Computed values

- NbVF6 (P-1, triclinic): HSE06 theoretical minimum vertical gap between the valence and conduction bands 1.80 eV
- AsSeCl (P3m1, trigonal): HSE06 theoretical minimum vertical gap between the valence and conduction bands 1.74 eV, theoretical band-gap energy (incl. SOC) 1.59 eV
- ZnMoTeO6 (P21212): HSE06 theoretical minimum vertical gap between the valence and conduction bands 4.26 eV, theoretical band-gap energy (incl. SOC) 4.10 eV, theoretical spin-orbit-corrected direct band-gap energy 4.23 eV
- K2Y2SnS6 (C2/m, monoclinic): r²SCAN+rVV10 theoretical minimum vertical gap between the valence and conduction bands 2.11 eV, theoretical band-gap energy (incl. SOC) 1.78 eV
- SrTe3 (P-421m, tetragonal): r²SCAN+rVV10 theoretical minimum vertical gap between the valence and conduction bands 1.15 eV, theoretical band-gap energy (incl. SOC) 0.88 eV
- NbP2O7 (Pca21, orthorhombic): HSE06 theoretical minimum vertical gap between the valence and conduction bands 1.82 eV
- Sn4SiSe6 (Cc, monoclinic): r²SCAN+rVV10 theoretical minimum vertical gap between the valence and conduction bands 1.33 eV, theoretical band-gap energy (incl. SOC) 1.15 eV
- Ge3TeSe2 (Cmc21): HSE06 theoretical minimum vertical gap between the valence and conduction bands 0.97 eV, theoretical band-gap energy (incl. SOC) 0.70 eV, theoretical spin-orbit-corrected direct band-gap energy 0.93 eV